Calculated properties

1. tetragonal H4NBr, uniaxial [100] strain of -0.75%: HSE06+D3 (remark: without LO-TO splitting) highest-frequency Γ mode without LO–TO splitting 3297 cm⁻¹ [expt.: unstrained H4NBr (phase II, disordered cubic (CsCl type), P-43m): highest zone-centre phonon 3135 cm⁻¹ (single crystal, 300 K, F2 N-H stretch (nu3), highest Raman-active fundamental, Raman scattering)]
2. Y2Sc2Se3S (space group Pm, no. 6), -3% biaxial strain in (001), no Poisson relaxation: DFT-PBEsol (remark: without LO-TO splitting) highest-frequency Γ mode without LO–TO splitting 362 cm⁻¹
3. CdNbCu4 (space group F-43m, no. 216): DFT-r2SCAN (remark: without LO-TO splitting) highest-frequency Γ mode without LO–TO splitting 334 cm⁻¹
4. Mg2Cd5STe6 (space group R3m, no. 160): PET-MAD-S 1.6 (machine-learned potential) (remark: without LO-TO splitting) highest-frequency Γ mode without LO–TO splitting 359 cm⁻¹